ωB97M-V/SMD//B3LYP-D4 with no outer waters predicts that aqueous [Zr(C6H5O)(OH)(H2O)6]²⁺ (dodecahedral, singlet, ligand bound by 1 phenolic O; ligand, in any protonation state: phenolate) has an intrinsic atomic orbital charge on Zr of 1.76 e, an intrinsic atomic orbital charge on the phenolate ligand of -0.47 e, a mean intrinsic atomic orbital charge per water ligand of 0.19 e, an intrinsic atomic orbital charge on the hydroxide ligand of -0.43 e and an intrinsic atomic orbital charge on the most positive H of 0.444 e. ωB97M-V/SMD//B3LYP-D4 with no outer waters predicts that [Zr(C10H14N2O8)(H2O)2]2+ in water (dodecahedral, singlet, ligand bound by 2 amine N and 4 carboxyl O, protonated at carboxyl O ×2; ligand, in any protonation state: ethylenediaminetetraacetate) has an intrinsic atomic orbital charge on Zr of 1.74 e, an intrinsic atomic orbital charge on the ethylenediaminetetraacetate ligand of -0.18 e, a mean intrinsic atomic orbital charge per water ligand of 0.22 e and an intrinsic atomic orbital charge on the most positive H of 0.455 e.